DFT (r2SCAN) run on TiSi (Pnma), iodine trapped by the titanium vacancy, I coordinated by 6 Si and 4 Ti, host Si displaced from the lattice sites (remark: not checked against measurements; the lowest interstitial has a host atom off its site, which may take a high barrier to reach; in the undisturbed crystal it would dissolve less, bind to vacancies much more strongly and perhaps move faster; the small cell strains the interstitial, raising its energy) finished: binding energy of interstitial I to the vacancy (positive if they attract, without zero-point energy) = 5.38 eV, binding energy of interstitial I to the vacancy (positive if they attract, with zero-point energy) = 5.38 eV